First-principles data

We ran GGA-PBEsol on a (1 0 0) slab of CrWB (Pnma) (thickness t = 8.8 Å) and found that its mean density of states in a window of roughly ±0.2 eV centred on EF is 0.725 states/eV per atom. We ran DFT-LDA on a (11-20) slab of VNb3N4 (P3m1) (thickness t = 7.8 Å) (remark: doubtful: it includes the strain energy of another functional's geometry) and found that its surface energy per unit area is 1.91 J/m^2. When CuAcTeO6 (P312) is calculated with r2SCAN+D3(BJ), the CBM effective mass is 1.51 m₀. When NbYbO4 (I4_1/amd) is calculated with GGA-PBEsol, the isotropic shear modulus μ (Hill approximation) is 39.29 GPa, the modulus of elasticity (Hill average) is 108.2 GPa, the elastic stiffness constant C11 is 252.7 GPa, the elastic stiffness constant C12 is 86.85 GPa, the elastic stiffness constant C13 is 91.69 GPa and the elastic stiffness constant C33 is 281.2 GPa. When YNi2Ge (P63/mmc) is calculated with SOGGA (remark: doubtful: it includes the strain energy of another functional's geometry), the E_f is -0.64 eV atom⁻¹. We ran MS-B86bl on Pb substituting for V in scheelite-type ScVO4 (I41/a) (1 in 4) and found that its net spin magnetization integrated over the cell is 1 Bohr magnetons and its maximum local spin moment is 0.198 Bohr magnetons. When Sc5Ga2N7 (C2/m) is calculated with r2SCAN+SOC, the E_f is -1.57 eV atom⁻¹. We ran r²SCAN on a neutral Ge vacancy in a sheet of GeSb2Te4 (28-atom cell, from the pure elements) and found that its energy of formation is 1.21 eV.